First-principles data

[Ru(C2O4)2(H2O)2]²⁻ dissolved in water, octahedral, singlet, ligand bound by 4 carboxyl O; ligand, in any protonation state: oxalate by B3LYP-D4/C-PCM with 12 explicit outer waters => Ru–O(ligand carboxyl) bond distance (mean) 2.091 Å, average ruthenium–water bond length 2.167 Å, number of hydrogen bonds donated to outer-sphere water molecules 3, number of H-bonds accepted from outer-shell waters 11